Task: estimate the rev-vdW-DF2 result for Al(CH$_{3}$)/Rh(111).
Answer: nearest-neighbour Al_ads–Rh_surf distance 2.47 angstrom, d(Al–C) in the adsorbate 1.96 angstrom and d(C–H) in the adsorbate 1.10 angstrom

Q: What does rev-vdW-DF2 give for Al(Me-amd)(CH$_{3}$) on the Al/Rh-terminated RhAl(110) surface (Me-amd: N,N'-dimethylacetamidinate)?
A: The nearest-neighbour Al_ads–Rh_surf distance is 2.44 angstrom, the shortest bond from adsorbate Al to surface Al is 2.96 angstrom, the nearest-neighbour N_ads–Al_surf distance is 2.19 angstrom, the maximum Al–C bond distance in the adsorbate is 2.45 angstrom, the maximum Al–N bond distance in the adsorbate is 2.03 angstrom and the maximum C–N bond distance in the adsorbate is 1.47 angstrom.